Simulation summary

According to HSE06, Al4NiPtRu2 (P4mm, tetragonal) has a theoretical energy band gap of 0.0 eV.